Crystal; Space group; System; Method; Remark; Result
beta-Si3N4; P63/m; vacancy of N next to interstitial H, charge -3, spin 1/2, on the N site with 3 Si at a mean 1.74 Å, about Cs symmetry, nucleus: N with 3 Si at 1.68 to 2.06 Å, 2.06 Å from the atom with the most spin; r2SCAN on HSE06 geometries; in a test radical the isotropic part was over 25% off the all-electron value; "a_iso(¹⁴N) 40.8 MHz; dipolar hyperfine coupling T of ¹⁴N (A∥ = A_iso + 2T) 1.80 MHz"
wurtzite AlN; P63mc; Si on Al's site, charge 0, spin 1/2, about Cs symmetry, nucleus: N with 1 Si at 1.81 Å and 3 Al at 1.90 to 1.92 Å, 1.81 Å from the atom with the most spin; DD-PBE0 on HSE06 geometries; this charge is never the stable one; "a_iso(¹⁴N) 37.2 MHz; dipolar hyperfine coupling T of ¹⁴N (A∥ = A_iso + 2T) 1.31 MHz; e²Qq/h (¹⁴N) 1.01 MHz; spin density integrated over the atom's Voronoi cell 0.056 electrons"
gallium(III) nitride; -; point defect Ti_i, charge +2, spin 1, about C3v symmetry, nucleus: N with 4 Ga at 1.91 to 1.95 Å, 4.14 Å from the atom with the most spin, mean of 3 alike; PBEsol on HSE06 geometries; -; "a_iso(¹⁴N) 2.36 MHz; dipolar hyperfine coupling T of ¹⁴N (A∥ = A_iso + 2T) 0.15 MHz; e²Qq/h (¹⁴N) 0.29 MHz; spin density integrated over the atom's Voronoi cell 0.007 electrons"
h-boron nitride; -; point defect H_i, at the measured lattice, charge 0, spin 1/2, about C3v symmetry, nucleus: N with 3 B at 1.45 Å, 3.26 Å from the atom with the most spin, mean of 3 alike; HSE06 hybrid DFT; this charge is never the stable one; "a_iso(¹⁴N) 0.46 MHz; dipolar hyperfine coupling T of ¹⁴N (A∥ = A_iso + 2T) 0.64 MHz; e²Qq/h (¹⁴N) -0.06 MHz; spin density integrated over the atom's Voronoi cell 0.012 electrons; p-orbital spin population in the atom's PAW sphere 0.009 electrons"
zinc(II) oxide; -; N_O–N_O, charge +1, spin 1/2, about C1 symmetry, nucleus: N with 1 N at 1.18 Å and 2 Zn at 2.10 to 2.11 Å, part of the defect, 1.18 Å from the atom with the most spin; DD-PBE0 on HSE06 geometries; this charge is never the stable one; "a_iso(¹⁴N) 4.95 MHz; dipolar hyperfine coupling T of ¹⁴N (A∥ = A_iso + 2T) 21.1 MHz; e²Qq/h (¹⁴N) 4.92 MHz; spin density integrated over the atom's Voronoi cell 0.350 electrons"
sinoite (disilicon dinitride oxide); -; N_O–H_i, charge -1, spin 1/2, about Cs symmetry, nucleus: N with 3 Si at 1.70 to 1.77 Å, 1.77 Å from the atom with the most spin, mean of 2 alike; HSE06 hybrid DFT; this charge is never the stable one; "a_iso(¹⁴N) 22.3 MHz; dipolar hyperfine coupling T of ¹⁴N (A∥ = A_iso + 2T) 1.20 MHz; e²Qq/h (¹⁴N) -2.30 MHz; quadrupolar asymmetry parameter η_Q 0.08; spin density integrated over the atom's Voronoi cell 0.050 electrons; s-orbital spin population in the atom's PAW sphere 0.007 electrons"